First-principles data

| crystal | symmetry | system | theory | remark | result | experiment |
|---|---|---|---|---|---|---|
| Sr₂ZrTiO₆ | Pmm2 | - | DFT (PBEsol) | - | average volume per atom 13.1 Å^3/atom | - |
| W₄S₃Se₅ | P3m1 | uniaxial [0001] strain of +0.75% | rev-vdW-DF2 | doubtful | CBM effective mass 0.44 m_e | - |
| ZrCuSiAs | P4/nmm | - | DFT (PBEsol) | - | average volume per atom 15.8 Å^3/atom | - |
| TiNbRu₂ | Fm-3m | - | MACE-MPA-0 (machine-learned potential) | - | average volume per atom 15.3 Å^3/atom | - |
| TaMoTe4 | P-6m2 | -1.2% biaxial strain in the (0001) plane | rev-vdW-DF2 | - | average volume per atom 25.7 Å^3/atom | - |
| Nb2WMo | Cmm2 | +1.6% uniaxial strain along [100], other dimensions held | DFT (PBE) | - | DOS near EF (about ±0.2 eV) 0.668 states/eV per atom; ⟨vF⟩ 5.932 10⁵ m/s; E_strained − E_unstrained 4.256 meV/atom; tension-positive uniaxial stress 5.699 GPa | - |
| Na6Te2O8FCl | Fm-3m | - | DFT (PBEsol) | - | formation energy from the elements -1.60 eV per atom | - |
| SnPtS₂Se₂ | Pm | - | PBE+D3(BJ) | - | average volume per atom 21.3 Å^3/atom | - |
| LaScTiBiO₆ | Pm | at 2 GPa | RPBE | doubtful | DOS near EF (about ±0.2 eV) 0.043 states/eV per atom | - |
| cubic LaAlO3 | Pm-3m | +3.38% shear strain between [001] and [110] | PET-MAD-S 1.6 (machine-learned potential) | without LO-TO splitting | highest phonon wavenumber at q = 0 (without LO–TO splitting) 665 cm-1 | - |
| Y₂Ge₂O₅ | P-3m1 | - | rev-vdW-DF2 | - | CBM effective mass 0.43 m_e | - |
| LiInBr₂I₂ | P2/m | (100) plane strained biaxially by +2% | GW (G0W0 from PBE) | - | calculated minimum direct band gap 3.095 eV | - |
| Sc3AlN4 | Pmmm | -0.75% biaxial strain in the (100) plane | MACE-MPA-0 (machine-learned potential) | without LO-TO splitting | highest phonon wavenumber at q = 0 (without LO–TO splitting) 656 cm-1 | - |
| GaAlN2 | P3m1 | -2.4% biaxial strain in the (11-20) plane, other dimensions held | PBE0@PBE | - | calculated minimum direct band gap 4.920 eV | - |
| w-BN | P63mc | - | RPBE | - | calculated E_gap 5.35 eV | BN (h-BN, P63/mmc): band gap 6.1 eV |
| Bi₃InSeTe₅ | Cm | - | GFN1-xTB (tight binding) | without LO-TO splitting | highest phonon wavenumber at q = 0 (without LO–TO splitting) 194 cm-1 | - |